* potassium trifluoromethoxide (KCOF3) (Pnma): PBE0 calculated band gap 9.0 eV
* BaMn2SbO6 (P1): r2SCAN D_calc 6.14 g/cm³, E_hull (compound itself excluded from the hull) 147 meV/atom, cohesive energy Ec 4.86 eV per atom
* Ce3B2N4 (Immm): PBE elastic shear modulus 95.8 GPa, elastic modulus 237 GPa
* LuPdCuIn (P4/nmm): r2SCAN volume per atom 18 Å3/atom
* K3Cu4Fe2S6 (C2/m): r2SCAN net magnetization 0.0 μ_B/atom
* CsSnF5 (P4/mmm): HSE06 calculated band gap 7.1 eV
* CaLaAg2 (Fm-3m): r2SCAN D_calc 6.22 g/cm³, cohesive energy Ec 3.24 eV per atom, density of states at the Fermi level 0.787 per eV per atom
* ScAl(BO3)2 (R-3): r2SCAN elastic shear modulus 112 GPa, elastic modulus 284 GPa